{"compound": "MFM capacitor at V = 0 (film: Pca21 Hf0.5Zr0.5O2 (001), both electrodes: TaC (111) with Ta termination)", "system": "8 cation planes thick, ordered alloy, rock-salt TaC strained to fit the film, abrupt single-domain model, polarization counted from cubic fluorite, polarized from bottom to top, with one O moved from the film's outermost layer into the electrode at the bottom interface, one per 79 Å², neutral cell, planes counted from the interface that the polarization points away from", "method": "r2SCAN+rVV10", "remark": "not checked against measurements", "defect-induced band shift relative to the Fermi level in cation plane 7 [eV]": 0.06, "defect-induced band shift relative to the Fermi level in cation plane 8 [eV]": 0.01}
{"compound": "a shorted capacitor of wurtzite Al0.67Sc0.33N (0001) between Mo(110) electrodes", "system": "8 cation planes thick, ordered alloy with zigzag chains of the rarer cation, bcc Mo strained to fit the film, abrupt single-domain model, polarized from bottom to top, with one N vacancy in the outermost layer at the top interface, one per 83 Å², neutral cell, planes counted from the interface that the polarization points away from", "method": "r2SCAN+rVV10", "remark": "not checked against measurements", "defect-induced band shift relative to the Fermi level in cation plane 7 [eV]": -0.22, "defect-induced band shift relative to the Fermi level in cation plane 8 [eV]": -0.18}
{"compound": "(001)-oriented polar orthorhombic Hf0.5Zr0.5O2 (space group Pca2_1) between short-circuited (0001)-oriented ruthenium electrodes", "system": "8 cation planes thick, ordered alloy, hcp Ru strained to fit the film, abrupt single-domain model, polarization counted from cubic fluorite, polarized from bottom to top, with one O moved from the film's outermost layer into the electrode at the top interface, one per 79 Å², neutral cell, planes counted from the interface that the polarization points away from", "method": "r2SCAN+rVV10", "remark": "not checked against measurements; the electrode is strained by up to 5.9%", "defect-induced band shift relative to the Fermi level in cation plane 7 [eV]": -0.11, "defect-induced band shift relative to the Fermi level in cation plane 8 [eV]": -0.10}